compound  system  method  remark  mean bond length in cation layer 1 (counted from the surface, mean of both faces) [Å]  mean bond length in cation layer 2 (counted from the surface, mean of both faces) [Å]  mean bond length in cation layer 3 (counted from the surface, mean of both faces) [Å]  mean bond length in cation layer 4 (counted from the surface, mean of both faces) [Å]  mean bond length in cation layer 5 (counted from the surface, mean of both faces) [Å]
free-standing (0001) film of 10 cation layers cut from layered hexagonal (P63/mmc) ZnO  bare slab, Miller indices for a 3.4 × 3.4 × 4.4 Å cell  r²SCAN+rVV10  not checked against measurements  2.002  2.027  2.027  2.027  2.027